[r2SCAN+rVV10] clean InAs(001)-(2×4)β2, neutral Ga atom on In's site, 2.96 nm² supercell (remark: this method missed its lab check): segregation energy from layer 6 to a fourfold site in layer 2, negative if favored = 0.16 eV, segregation energy from the sixth atomic layer to the second atomic layer (a threefold site), negative if favourable = 0.10 eV, ΔE_seg (L6 → L4), <0 favourable = -0.01 eV